First-principles data

Task: estimate the r²SCAN on HSE06 geometries result for a boron–manganese defect pair (B$_\text{Si}$–Mn$_\text{i}$) in diamond cubic silicon in Fd-3m (charge +1, spin 5/2, about C3v symmetry, nucleus: Si with 4 Si at 2.35 to 2.36 Å, 4.64 Å from the atom with the most spin, mean of 3 alike) (remark: the isotropic part lacks core polarization).
Answer: isotropic hyperfine constant a(²⁹Si) -2.09 MHz and anisotropic ²⁹Si hyperfine constant b (A∥ = a + 2b) -0.30 MHz